Calculated properties

formula, space group, case, theory, remark, result
Al3BNP3, Cm, -, DFT (PBEsol), -, lowest optical phonon at the zone centre (negative if imaginary) 99.05 cm⁻¹
Pb₂BiTaO₆, "C2/m, monoclinic", -, DFT (PBEsol), -, volume 14.9 Å³/atom
HfGeO₄, "P2₁/c, monoclinic", -, SCAN, -, electron effective mass 0.44 m_e
MoAl5, P321, -, SCAN, -, density of states within about 0.4 eV of the Fermi level 0.231 states/eV per atom
Ti₄O₅, "I4/m, tetragonal", "(001) biaxial strain, ε = +2%", DFT (r2SCAN), -, strain normal to the (001) plane -0.918 %
KTlCdHfS₄, "I222, orthorhombic", -, hybrid DFT (HSE06), -, density 5.246 g/cm³; mean distance to the nearest neighbour 2.650 Å; lattice constant a 6.621 Å; lattice constant b 7.941 Å; lattice constant c 7.979 Å; mean distance from the Hf site to its 4 nearest neighbours 2.397 Å
HfTa₂WO₁₀, "P4, tetragonal", at 10 GPa, PBE0, -, computed band gap 4.01 eV
Y₄Ag₃Hg, "P4/mmm, tetragonal", -, DFT-LDA, doubtful: it includes the strain energy of another functional's geometry, formation energy -0.41 eV/atom
Ba₂Au₃, "R3̄m, rhombohedral", -, LAK, doubtful: it includes the strain energy of another functional's geometry, formation energy -0.90 eV/atom
CsNaTlBi, "R3m, rhombohedral", -, MACE-MPA-0 (machine-learned potential), -, shear modulus (Hill average) 4.95 GPa; Young's modulus (Hill average) 12.85 GPa; elastic constant C11 23.04 GPa; elastic constant C12 10.39 GPa; elastic constant C13 4.86 GPa; elastic constant C33 13.80 GPa
NbRu₄Al₃, "P4/mmm, tetragonal", -, PET-OMAD-S (machine-learned potential), -, elastic constant C44 108.4 GPa; Poisson's ratio (Hill average) 0.290; longitudinal speed of sound in a polycrystal 6.348 km/s; transverse speed of sound in a polycrystal 3.453 km/s; elastic Debye temperature 478.9 K
SrNi₂Ga₂, "Fddd, orthorhombic", -, MACE-MPA-0 (machine-learned potential), -, volume 19.3 Å³/atom